compound; space group; functional; electron effective mass [m_0]
ordered Mg₀.₅Hg₀.₅S; P4̄m2; r²SCAN+D4; 0.18